Computed values

PtNiSe2 [R3m, rhombohedral]; MACE-MPA-0 (machine-learned potential) (remark: doubtful: it includes the strain energy of another functional's geometry); formation energy -0.18 eV/atom
trirutile Cr2TeO6, +0.75% biaxial strain in the (001) plane; PBE (remark: not the ground state); magnetic moment per atom 0.66 μB/atom
Sc2InAlN4 [Cmmm, orthorhombic], -1% uniaxial strain along [100]; PBE; harmonic mean of the directional hole effective masses 0.311 mₑ; strain energy per atom 1.305 meV atom⁻¹; uniaxial tensile stress (negative in compression) -3.592 GPa
HfWS2Se2, sheet; PBE (remark: doubtful); vacuum work function 5.52 eV